Calculated properties

* rhombohedral NaYIn2Br6 (#146): HSE computed bandgap 4.2 eV
* rhombohedral Zr2VAl3 (#166), +2.4% uniaxial strain along [0001], other dimensions held: PBEsol+DMFT computed bandgap 0.0 eV
* CuZrSn (P63mc): HISS computed bandgap 0.0 eV
* monoclinic Rb2HgBr3Cl (#8): HSE computed bandgap 3.2 eV
* orthorhombic CdMg3S4 (#25): r²SCAN computed bandgap 3.1 eV
* YScGa2O4Se2 (I4mm): evGW@r2SCAN computed bandgap 3.1 eV
* rhombohedral LuCoH6 (#166), on the lattice of LaCoH6: r2SCAN0 computed bandgap 3.7 eV
* cubic NaLi2Sb (#225): PBE0-1/3 computed bandgap 2.2 eV
* Hf2SnN MAX phase (P63/mmc): HSE computed bandgap 0.0 eV
* tetragonal Rh4NiAu (#123): PBEsol+DMFT computed bandgap 0.0 eV
* orthorhombic W3Rh5 (#38), at 6 GPa: v2-sregTM computed bandgap 0.0 eV
* ZnRhF6 (R-3), +1.6% biaxial strain in the (0001) plane: HISS computed bandgap 3.5 eV